How well do first-principles methods describe YTe2 (P4/nmm)?

### Lattice constant c
| source | value | notes |
|---|---|---|
| r2SCAN | 8.889 Å | calculated |
| expt. | 8.912 Å | Cu2Sb type |

### Lattice constant a
| source | value | notes |
|---|---|---|
| r2SCAN | 4.45 Å | calculated |
| expt. | 4.291 Å | Cu2Sb type |